Calculated properties

Compound & Symmetry & Case & Method & Remark & Result \\
\hline
clean W(110) & - & surface W atom (bonded to 10 W, and to Cl of the adsorbate; level with the adsorbate-free surface's top heavy atom; one of 2 alike) beside the adsorbed product of the step HfCl4 → HfCl3* + Cl*, surface coverage 0.88 nm⁻² & r2SCAN on r2SCAN+rVV10 geometries & the product may have lower forms & ground-state Bader charge of W 0.10 e; W Bader charge (core-hole state, incl. hole charge) -0.46 e \\
amorphous SiCN:H with a hydrogen content of 21 at.% (simulation cell Si46N32C26H28) & - & reaction Si-C + NH3 → Si-NH2 + H-C of one molecule with one Si-C bond, at a representative 1.91 Å Si–C bond, with the attacked Si coordinated by 2 N and 2 C, and the leaving C by 4 Si at 98°, 118° and 137° to that bond & PBE0-D3(BJ) on r2SCAN+rVV10 geometries & the glass is a bond-switching model; this glass's gap and easiest reactions may be those of defects & theoretical Eg (Γ point, unreacted cell without the molecule) 3.19 eV; theoretical Γ-point band gap of the supercell in the pre-reaction complex 3.20 eV; theoretical zone-center band gap of the transition-state supercell 3.05 eV; theoretical band gap Eg of the simulation cell (Γ point, product) 3.38 eV \\
the gas-phase dissociative electron attachment e⁻ + RuCp(SiH3)(CO) → Ru(SiH3)(CO)⁻ + Cp & - & - & ωB97M-V//ωB97X-D3(BJ) & not checked against measurements; a ground state's spin is unsure & thermochemical reaction threshold ΔE(0 K) 3.11 eV \\
MoO(NH3)Cl3* → MoO(HCl)(NH2)Cl2* on the Mo/N-terminated β-Mo2N(001) surface & - & - & harmonic transition-state theory on r2SCAN+rVV10//rev-vdW-DF2 & the same calculation in rev-vdW-DF2 missed its lab check on barriers & log10(kf/s⁻¹) at 200 °C -1.4; log10(kf/s⁻¹) at 300 °C 0.9; log10(kf/s⁻¹) at 400 °C 2.6; log10 of the reverse rate coefficient in s⁻¹ at 300 °C 9.9 \\
reaction of WCl5 with HI to form WCl4I and HCl in the gas phase & - & - & PW6B95-D3(BJ)//ωB97X-D3(BJ) & the same calculation in ωB97M-V missed its lab check on transition metals' reaction enthalpies; strong spin-orbit coupling is left out & heat of reaction ΔH at 298 K -7.8 kJ mol⁻¹ \\
MgO (magnesium oxide) & Fm-3m & Na_{i}, in the most stable geometry along its diffusion pathway & r²SCAN & a rival form or path lies close; not checked against measurements & relaxation volume at charge +1, Fermi level at the top of the valence band 20.3 Å3; ΔV_rel (q = +1, EF = EC) 30.1 Å3 \\
gaseous HfCl4(CO) & - & name: carbonyltetrachlorohafnium & r2SCAN-D4//ωB97X-D3(BJ) & not checked against measurements & IE_v 10.83 eV; IP_ad 10.39 eV; vertical electron affinity (VEA) 1.06 eV; EA (adiabatic) 2.10 eV; anion VDE 2.91 eV \\
tetragonal P42/nmc Hf0.5Zr0.5O2 & - & no applied stress, one SQS realization with cell contents Hf16Zr16O64 & LDA & the same calculation in r2SCAN+rVV10 missed its lab check & total energy difference with respect to the polar Pca2_1 polymorph 39.2 meV per formula unit \\
single Pt atom on suspended single-layer 1T-PtS2 with one V_S in the top face & - & - & r2SCAN+rVV10 & not checked against measurements & through-layer migration barrier for an atom landing on the upper face, relative to its landing site 3.85 eV; penetration barrier from below, relative to the landing site 1.89 eV \\
L12 Pd3Pb & - & - & PBEsol + Boltzmann transport with electron-phonon scattering & the same calculation in r2SCAN missed its lab check on Hall coefficients for a constant mean free path & ordinary Hall coefficient for ωcτ ≪ 1 at 295 K (RH < 0 for electrons) 21.0 ×10⁻¹⁰ m³/C; lattice-scattering-limited Hall mobility at 295 K 64 cm² V⁻¹ s⁻¹ \\
one Rh atom on free-standing graphene with a single C vacancy, at 6% biaxial tension & - & - & rev-vdW-DF2 on r2SCAN+rVV10 geometries & the same calculation in r2SCAN+rVV10 missed its lab check & E_ads at the most favorable site, referenced to the isolated atom, positive for binding 9.66 eV; transition-state energy relative to the isolated atom, for passage through the sheet -8.27 eV; energy at the most stable site relative to an adatom on the pristine sheet -7.28 eV; transition-state energy for passing through the sheet, relative to an adatom on the pristine sheet -5.89 eV \\
NiSi2 & - & A step (close-packed, with a square microfacet) on the (111) surface, fluorite structure, unreconstructed, terrace ending in a whole Si-Ni-Si layer, one layer high, from the vicinal (113) surface with terraces 5.5 Å wide, lowest-energy edge termination in PBEsol at midway chemical potentials, whose least coordinated atom is Si with 5 neighbours, stoichiometric & GGA-PBEsol & the same calculation in r2SCAN+rVV10 missed its lab check & ledge formation energy per edge repeat unit 664 meV; formation energy per unit length of step edge 174.1 meV/Å \\
product complex of the vapor-phase ligand redistribution BCl3 + AlI3 → BCl2I + AlClI2 & - & singlet state & r2SCAN-D4//ωB97X-D3(BJ) & not checked against measurements & ΔH_298 with respect to the isolated reactants -13.4 kJ mol⁻¹ \\
NH on a distorted clean cubic TaN(100) surface & - & non-dissociative adsorption, θ = 0.65 nm⁻² & r2SCAN+rVV10 & the thin slab distorts; the surface is metastable, as it has a lower form & Q_Bader(adsorbate), net -0.87 e; change in work function on adsorption (ΔΦ) 0.03 eV; modulus of the adsorbate's Hirshfeld-projected spin magnetic moment 0.00 μB \\
ferroelectric lithium tantalate & R3c & H_{i} & HSE06 & - & nearest-neighbour H–O distance, charge state +1 0.98 Å; nearest-neighbour H–Ta distance, charge state -1 1.71 Å \\
OH-terminated amorphous SiO2 (4.1 OH nm⁻²) & - & reaction [C5H9O2]* + MoO2Cl2 → Cl* + [C5H9O2]MoO2Cl at a full inhibitor layer of pivalic acid (bound by tBuCOOH + OH* → C5H9O2* + H2O; 2.8 per nm²), less one molecule per cell,, lateral cell area: 1.45 nm² & r2SCAN+rVV10 & not checked against measurements; one patch of a glass that a learned potential made; the slab has a lower form & ETS − E(separated reactants) 0.98 eV; Ea from the adsorbed state 1.64 eV; reaction energy to the adsorbed products, relative to the separated reactants 0.52 eV; ΔEr for non-interacting reactants going to non-interacting products 0.41 eV \\
polar o-HfO2 with 3.12% of the cations replaced by Ba and 1.56% of the O sites left vacant as compensation & - & biaxially strained (-2%) (111) film, single Hf31BaO63 SQS, coherent polarization reversal by exchange of the polar and nonpolar spacer layers & r2SCAN+rVV10 & this method missed its lab check; real films switch at far lower fields & intrinsic coercive field for forward switching, from the steepest slope of the energy path 14.0 MV/cm; intrinsic coercive field from the maximum slope of the switching path, backward 8.4 MV/cm \\
C2H4 adsorbed on Ru(0001) & - & - & r2SCAN+rVV10//rev-vdW-DF2 & the same calculation in rev-vdW-DF2 missed its lab check & E_ads (negative if bound) -1.72 eV; formation energy referenced to gas-phase CH4 and H2 0.89 eV \\
interstitial Cl in amorphous In-Ga-Zn oxide (In:Ga:Zn = 2:1:2) & - & at a site where it rests at charge -1 as a chloride ion, with Cl bonded to Zn at 2.62 Å, In at 2.62 Å, Zn at 2.83 Å, Zn at 2.83 Å, Fermi level at the conduction band minimum, against ½Cl2 & HISS & a learned potential made the glass; not checked against measurements; one site in one model & ΔEf (charge -1) -0.60 eV \\
Sr-doped m-ZrO2 (P21/c), 3.12 cat% Sr, with 1.56% compensating O vacancies & - & εxx = εyy = -1% referred to the polar phase's (001) plane, this phase's own lowest-energy orientation, one SQS realization, Zr31SrO63 & r2SCAN+rVV10 & not checked against measurements & energy above the polar Pca2_1 film -14.7 meV per formula unit \\
free-standing (010) slab of polar orthorhombic (Pca21) HfO2 with 6 cation layers & - & polar direction c, at the film's own equilibrium in-plane lattice, areas of the bulk-truncated cell, no surface passivation & one-shot HSE06 on r2SCAN+rVV10 orbitals and geometries & not checked against measurements & surface energy (mean of both faces) 1.91 J/m2; excess energy over the monoclinic bulk crystal (space group P21/c) 595.7 meV per cation; polymorph energy of the bulk from which the slab was cut, measured from the monoclinic (P21/c) bulk 71.9 meV per cation \\
gaseous AlH(OSiMe3) & - & name: hydrido(trimethylsiloxo)aluminium & CCSD(T)//ωB97X-D3(BJ) & not checked against measurements & IE_v 7.57 eV; adiabatic ionization energy (AIE) including structural rearrangement of the cation 6.52 eV; vertical electron affinity (VEA) 0.86 eV; EA (adiabatic) 1.29 eV; anion VDE 1.72 eV \\
gas-phase ion-pair formation e⁻ + AlMe3(PH3) → AlMe3⁻ + PH3⁺ + e⁻ & - & - & CCSD(T)//ωB97X-D3(BJ) & not checked against measurements & thermochemical reaction threshold ΔE(0 K) 10.25 eV \\
rhombohedral lanthanum aluminate & - & Sn_{La} & r2SCAN with HSE06 band edges & r2SCAN misplaces the host's 4f levels; the host's gap may be too narrow; this method missed its lab check & (+/-) thermodynamic transition level above the valence band edge 2.33 eV; (+/-) thermodynamic transition level below the conduction band edge 2.99 eV \\
gas-phase dissociative ionization e⁻ + ZrMeF3 → ZrMeF2⁺ + F + 2 e⁻ & - & - & ωB97M-V//ωB97X-D3(BJ) & not checked against measurements & thermochemical reaction threshold ΔE(0 K) 14.11 eV \\
gaseous Hf(NMe2)2(NEtMe)⁻ & - & anion of: bis(dimethylamido)(ethylmethylamido)hafnium & ωB97M-V//ωB97X-D3(BJ) & more diffuse functions might bind the anion more & 2S+1 (ground state) 1 \\
neutral He atom interacting with a neutral O atom in vacuum & - & lowest state found, V(r)/(Z_1Z_2e²/4πε_0r) & scalar-relativistic r2SCAN & not checked against measurements & screening function φ(1.2 Å) 0.0134; screening function φ(1.3 Å) 0.0125; screening function φ(1.4 Å) 0.00914; screening function φ(1.5 Å) 0.00663; screening function φ(1.6 Å) 0.00475; screening function φ(1.8 Å) 0.00236 \\
gas-phase dissociative electron attachment e⁻ + Cu(thd) → Cu⁻ + thd & - & thd: 2,2,6,6-tetramethyl-3,5-heptanedionato & PBE0-D3(BJ)//ωB97X-D3(BJ) & not checked against measurements & thermochemical reaction threshold ΔE(0 K) 2.19 eV \\
5-atom Ru cluster on the Cu(100) surface & - & lowest-energy isomer identified, without surface reaction & GGA-PBEsol & the same calculation in r2SCAN+rVV10 missed its lab check; the program warned about an electronic state; its magnetic state differs between methods & −E_form per atom of the adsorbed cluster, relative to isolated adatoms (positive = stable) 1.45 eV; binding energy of one atom to the rest of the adsorbed cluster, relative to an isolated adatom (positive if bound) 1.24 eV; per-atom energy with the bulk metal as zero 1.80 eV; binding energy per atom relative to free atoms (positive = bound) 5.97 eV; fragmentation energy, N → 3 + 2 atoms, both fragments adsorbed 2.63 eV \\
wurtzite beryllium oxide & P6_3mc & H_{i}, in the most stable geometry along its diffusion pathway & HSE06 & a rival form or path lies close; not checked against measurements & relaxation volume at charge +1, Fermi level at the top of the valence band 4.6 Å3; ΔV_rel (q = +1, EF = EC) 12.6 Å3 \\
clean Mo(110) & - & intact adsorbed hexafluorobutadiene, surface coverage 0.89 nm⁻² & r2SCAN on r2SCAN+rVV10 geometries & at best metastable, as a reacted form is lower & work function of the adsorbate-covered surface 5.09 eV \\
gas-phase dissociative electron attachment e⁻ + iPrCpH → iPrCp⁻ + H & - & parent molecule: 1-isopropylcyclopentadiene & PBE0-D3(BJ)//ωB97X-D3(BJ) & not checked against measurements & thermochemical reaction threshold ΔE(0 K) 1.62 eV \\